Formula, Space group, System, Theory, Result
rutile tin dioxide, "P4_2/mnm, no. 136", "pair made of N at the O position and N at the O position (N_O–N_O), 0 charge state, total spin 1, close to C2h", r²SCAN on HSE06 geometries, net unpaired spin on all nitrogen atoms combined 1.84 electrons; net unpaired spin on all oxygen atoms combined 0.20 electrons; net unpaired spin on all tin atoms combined -0.04 electrons
beta-silicon nitride, "P6_3/m, no. 176", "Tc at the Si position (Tc_Si), charge state -2, total spin 1/2, approximate point group C1", DFT-HSE06, net unpaired spin on all nitrogen atoms combined 0.20 electrons; net unpaired spin on all silicon atoms combined 0.07 electrons; net unpaired spin on all technetium atoms combined 0.73 electrons
Si2N2O, Cmc21, "Ni on Si's site, charge -1, spin 3/2, about C1 symmetry", PBEsol on HSE06 geometries, net unpaired spin on all nitrogen atoms combined 0.82 electrons; net unpaired spin on all nickel atoms combined 1.80 electrons; net unpaired spin on all oxygen atoms combined 0.27 electrons; net unpaired spin on all silicon atoms combined 0.11 electrons
monoclinic ZrO2, P21/c, "N on O's site next to N on O's site, charge +3, spin 1/2, on the O site with 3 Zr at a mean 2.09 Å and the O site with 3 Zr at a mean 2.09 Å, about C1 symmetry", DD-PBE0 on HSE06 geometries, net unpaired spin on all nitrogen atoms combined 0.77 electrons; net unpaired spin on all oxygen atoms combined 0.11 electrons; net unpaired spin on all zirconium atoms combined 0.12 electrons